Calculated properties

revPBE run on rhombohedral ordered PbS₀.₇₅Se₀.₂₅ (space group R3̄m), Br atom occupying a S lattice site (site 2 of 2), substitution level 1/12 (remark: doubtful: it includes the strain energy of another functional's geometry) finished: substitution energy E_sub = 0.19 eV